First-principles data

KCuH₃ in I4/mcm, no. 140, +3% biaxial strain parallel to (001), zero out-of-plane strain by hybrid DFT (HSE06) => calculated energy gap 0.00 eV
Ta2O5 in Pmmn by HSE06@PBE => calculated energy gap 4.09 eV; vs experiment: Ta2O5 (phase not stated): band gap = 3.85 eV (crystalline)
Ga₃Al₃As₅Sb in P3m1, no. 156 by DFT (PBEsol) => calculated energy gap 0.00 eV
MgZnO2 in P3m1, +0.5% biaxial strain in the (0001) plane by GW (G0W0 from PBE) => calculated energy gap 3.70 eV; vs experiment: Mg0.5Zn0.5O (alloy): band gap = 4.5 eV (film)